Q: What does r²SCAN ΔSCF on r²SCAN+rVV10 geometries give for a surface Ti atom (bonded to 5 O, and to C of the adsorbate; 0.9 Å below the adsorbate-free surface's top heavy atom) beside the adsorbed product of the step AlMe3 → AlMe2* + Me* on clean rutile TiO2(110) surface (at a coverage of 0.87/nm²) (remark: its lab check passed, but had no case like this; the product may have lower forms; less sure, as electrons probably drifted into a level that the hole pulls down; less sure for a transition metal in a compound)?
A: The Ti 2p3/2 CLS relative to the substrate component is -0.38 eV and the final-state contribution to the Ti 2p3/2 core-level shift relative to the substrate peak is 0.19 eV.

Task: estimate the RPBE ΔSCF on r²SCAN+rVV10 geometries result for a surface Ti atom (bonded to 5 N, and to C of the adsorbate; 0.1 Å below the adsorbate-free surface's top heavy atom; one of 2 alike) beside intact adsorbed CF on clean TiN(100) slab (at a coverage of 0.86/nm²) (remark: its lab check passed, but had no case like this; at best metastable, as a reacted form is lower).
Answer: Ti 2p3/2 CLS relative to the substrate component 0.07 eV